non-crystalline InGaZnO₄ formed by cooling at 270 kelvin per picosecond, In atom (neighbours O at 2.06, 2.09 and 2.19 Å; nearest metal In at 3.02 Å; 2.47 Å from the defect) with the most spin in its sphere at an O vacancy holding one H (charge 0; as H on metal; the missing O was bonded to 2 In and 2 Zn; nearest metals Zn at 1.9 Å, In at 2.0 Å, In at 2.5 Å, Zn at 2.8 Å and In at 3.5 Å) | HSE06 on r2SCAN geometries (remark: a learned potential made the glass; this form is never the stable one in HSE06) | local s spin magnetization inside the PAW sphere 0.166 electrons | p-orbital spin population in the atom's PAW sphere 0.101 electrons | d contribution to the atomic spin moment inside the PAW sphere 0.007 electrons